Compound; Functional; Remark; Result
Fddd Ag2SO4 (011)/Fd-3m Ge (110) interface; r2SCAN+rVV10; -; "work of separation W_sep 1.16 J/m^2; d_min (film–substrate) 1.93 angstrom; dipole potential step across the interface 0.0786 eV"
I4/mmm Pt2Si (101)/P21/c La2SiO5 (100) interface; r2SCAN+rVV10; this method failed a lab check: work of separation; work of separation W_sep 1.31 J/m^2